Calculated properties

r²SCAN molecular dynamics predicts that the O PKA in aluminum(III) oxide (corundum structure, PKA coordinated by 4 Al, 190-atom supercell at 0 K, recoil direction [-0.23 1 -0.77 0.51], 55° from the direction to a bonded neighbor, impact parameter 0.7 Å with the O atom 2.6 Å ahead, single trajectory, PKA energy 39.1 eV) has a number of vacant Al sites left of 0.00, a number of vacant O sites left of 1, a number of atoms left out of place (interstitial, shifted or on another element's site) of 2, a number of atoms that took a like atom's site of 0.00 and a final distance of the struck atom from its site of 4.6 Å.

r²SCAN molecular dynamics predicts that the N PKA in aluminium nitride [No. 186] (wurtzite lattice, 4 Al nearest neighbours, simulation cell of 192 atoms at 0 K, initial velocity at roughly 3° to [10$\bar{1}$0] and 59° to the direction towards a bonded neighbour, along a line passing 0.5 Å from the Al atom 3.6 Å in front, a single 15.7 eV recoil event) has a number of vacant Al sites left of 0.00, a number of vacant N sites left of 1, a number of atoms left out of place (interstitial, shifted or on another element's site) of 2, a number of atoms that took a like atom's site of 0.00 and a final distance of the struck atom from its site of 2.9 Å.